Q: What does DFT (PBEsol) give for 21R-carborundum in R3m (uniaxial [0001] strain of -0.5%)?
A: The lattice parameter a is 3.082 angstrom, the lattice parameter c is 52.63 angstrom, the density ρ is 3.229 g/cm3, the average nearest-neighbor distance is 1.883 angstrom, the minimum first-shell distance around Si is 1.882 angstrom and the maximum first-shell Si–neighbour separation r_max is 1.888 angstrom.
As measured, unstrained SiC (21R, R3m) has a = 3.08, c = 52.89 Å. As measured, unstrained SiC (α, P63mc) has a density of 3.2 g/cm³ (ceramic, sintered).

Q: What does DFT (PBE) give for MgGeN₂ (magnesium germanium nitride) in P3m1?
A: The lattice parameter a is 3.245 angstrom, the lattice parameter c is 5.418 angstrom, the density ρ is 4.201 g/cm3 and the average nearest-neighbor distance is 1.898 angstrom.
In experiments on MgGeN2 (Pna21), the density is 4.41 g/cm³ (X-ray density, X-ray powder diffraction).

Q: What does DFT (PBE) give for a two-dimensional crystal of MoWS₄ (uniaxially strained by +1.5% along a shortest lattice vector)?
A: The lattice parameter a is 3.234 angstrom, the lattice parameter b is 5.499 angstrom, the average nearest-neighbor distance is 2.411 angstrom, the out-of-plane distance between the outermost atoms is 3.121 angstrom, the minimum first-shell distance around Mo is 2.416 angstrom and the maximum first-shell Mo–neighbour separation r_max is 2.423 angstrom.

Q: What does DFT (r2SCAN) give for HfTa2MoC4 in R3m?
A: The lattice parameter a is 3.166 angstrom, the lattice parameter c is 31.03 angstrom, the density ρ is 12.66 g/cm3 and the average nearest-neighbor distance is 2.227 angstrom.

Q: What does DFT (PBE) give for SnCSi6 in P-42m (+2.25% uniaxial strain along [001])?
A: The lattice parameter a is 5.347 angstrom, the lattice parameter c is 5.374 angstrom, the density ρ is 3.234 g/cm3, the average nearest-neighbor distance is 2.184 angstrom, the minimum first-shell distance around C is 2.037 angstrom and the maximum first-shell C–neighbour separation r_max is 2.037 angstrom.

Q: What does DFT (r2SCAN) give for In3AlP4 in Cm (-1.6% uniaxial strain along [001])?
A: The lattice parameter a is 13.63 angstrom, the lattice parameter b is 4.118 angstrom, the lattice parameter c is 6.983 angstrom, the density ρ is 4.266 g/cm3, the average nearest-neighbor distance is 2.451 angstrom and the minimum first-shell distance around Al is 2.364 angstrom.

Q: What does DFT (PBEsol) give for LaFeO₃ (lanthanum iron oxide) in Pm3̄m?
A: The lattice parameter a is 3.807 angstrom, the density ρ is 7.304 g/cm3, the average nearest-neighbor distance is 2.061 angstrom and the minimum pair distance r_min around Fe sites is 1.904 angstrom.
In the lab, LaFeO3 (orthorhombic, Pnma) shows a density of 6.63 g/cm³.

Task: estimate the rVV10 result for MoWSe₂Te₂ in P3m1.
Answer: lattice parameter a 3.473 angstrom, lattice parameter c 27.43 angstrom, density ρ 8.031 g/cm3, average nearest-neighbor distance 2.658 angstrom, minimum first-shell distance around Mo 2.596 angstrom and maximum first-shell Mo–neighbour separation r_max 2.743 angstrom